Compound; System; Method; Remark; tr(ε∞)/3
tetragonal (P42/nmc) ZrO2 co-doped with Al on 6.25% and Ga on 6.25% of the cation sites, with compensating vacancies on 3.12% of the O sites; 0 GPa, Zr28Al2Ga2O62 quasirandom supercell, single configuration; GGA-PBEsol; "not checked against measurements; the tetragonal cell is distorted, and is tetragonal only on average"; 5.31
tetragonal HfO2 (P42/nmc) with cation sites 6.25% occupied by Si and O sites 1.56% vacant, uncompensated; 0 GPa, Hf30Si2O63 quasirandom supercell, single configuration; HSE06 hybrid DFT; "not checked against measurements; the tetragonal cell is distorted, and is tetragonal only on average"; 4.49
monoclinic (P21/c) ZrO2 with Dy on 18.8% of the cation sites and compensating vacancies on 4.69% of the O sites; stress-free, one quasi-random Zr26Dy6O61 cell; DFT-LDA; not checked against measurements; 5.04
tetragonal (P42/nmc) HfO2 with Y on 6.25% of the cation sites and compensating vacancies on 1.56% of the O sites; clamped to the polar phase's (001) plane at +2% biaxial strain, in its own lowest orientation, one quasi-random Hf30Y2O63 cell; GGA-PBEsol; "not checked against measurements; the tetragonal cell is distorted, and is tetragonal only on average"; 4.91